Q: What does B3LYP+D4 give for the 2H-copper gallium oxide (101̄0) surface (10.2 Å thick film)?
A: The electron affinity is 3.28 eV.

Q: What does r2SCAN give for the (010) face of tantalum pentoxide (Ta₂O₅) (Cmmm, orthorhombic) (19.5 Å thick film)?
A: The electron affinity is 4.54 eV.
Measurements on Ta2O5 (phase not stated) find an electron affinity of 3.3 eV.